Computed values

Within r2SCAN, one Ar atom captured by the Si monovacancy in Ni3Si [Pm-3m] (Ar coordinated by 12 Ni) is found to have a vibrational energy ħω of Ar in the fixed host (lowest of three modes) of 22 meV, a vibrational energy ħω of Ar in the fixed host (middle of three modes) of 22 meV and a vibrational energy ħω of Ar in the fixed host (highest of three modes) of 22 meV.